Computed values

| Compound | Space group | measured | Theory | Remark | Formation energy [eV/atom] |
|---|---|---|---|---|---|
| MgNi₆P₄ | P6̄m2 | - | r²SCAN | - | -0.5 |
| Fe₁₀CoNi | P1̄ | - | GGA-PBEsol | doubtful: it relaxed to a cell whose proportions differ from the given one's by over 8% | 0.0 |
| Hf2Zr2SnS10 | C2/m | - | PET-OMat-S+D3(BJ) (machine-learned potential) | - | -1.4 |
| Fe₃In₂Si₃ | P1̄ | - | LDA | doubtful: it includes the strain energy of another functional's geometry | -0.3 |
| Ca4LaY3Ir4Zn4 | C2 | - | SevenNet-l3i5 (machine-learned potential) | - | -0.5 |
| BaNiRuGe₂ | I4̄m2 | - | GGA-PBEsol | - | -0.5 |
| InBSb₂ | P3m1 | - | r²SCAN | - | 0.4 |
| TiNiGe₂ | P4/nmm | - | HSE06 | doubtful: it includes the strain energy of another functional's geometry | -0.5 |
| KLuO2 | P63/mmc | - | r²SCAN | - | -3.0 |
| ZrPtGe | Pnma | - | MS-PBEl | doubtful: it includes the strain energy of another functional's geometry | -1.1 |
| Co2PdAl3 | P4/mmm | - | r²SCAN | - | -0.6 |
| GaSiO3 | P-31m | - | LDA | doubtful: it includes the strain energy of another functional's geometry | -2.4 |
| TaTiSi | P4/mbm | - | HSE06 | - | -0.7 |
| MgBiO3 | R3 | - | SCAN+rVV10 | doubtful: it includes the strain energy of another functional's geometry | -1.8 |
| Y₆P₂SbAs₃ | Cm | - | PET-OMAD-S (machine-learned potential) | - | -1.5 |
| K₅Rb₃Th₂Se₈ | P1 | - | r2SCAN+SOC | doubtful: it includes the strain energy of another functional's geometry | -1.6 |
| Te₄Bi₃AsCl₄ | Cm | - | PET-MAD-S 1.6+D3(BJ) (machine-learned potential) | - | -0.6 |
| Ti₂Mo₃Si₄ | P2₁/c | - | r2SCAN+SOC | doubtful: it includes the strain energy of another functional's geometry | -0.6 |
| Au₃AgIn₅ | I4̄m2 | - | vdW-DF3-opt2 | doubtful: it includes the strain energy of another functional's geometry | -0.2 |
| CaIr4Zn8 | I4/mmm | - | GGA-PBEsol | - | -0.3 |
| TiCoSn | P63/mmc | - | r2SCAN+rVV10 | - | -0.3 |
| Os₄Ga | I4/m | - | GGA-PBEsol | - | 0.2 |
| AuAg | Imma | Ag0.5Au0.5 (alloy, Fm-3m): formation enthalpy -0.95 kcal/mol (solid solution) | MS-B86bl | doubtful: it includes the strain energy of another functional's geometry | -0.1 |
| Zr₃Se₄ | C2/m | - | GGA-PBEsol | - | -1.4 |